Task: estimate the r2SCAN+rVV10 result for the reaction Zn (adatom) + In (top layer) → Zn (top layer) + In (adatom) (incorporation of an adatom) on bare InAs(110) surface (1.57 nm² cell).
Answer: avg. Zn-substrate bond distance (adatom) 2.59 angstrom and average bond length between Zn in the topmost layer and the host atoms 2.41 angstrom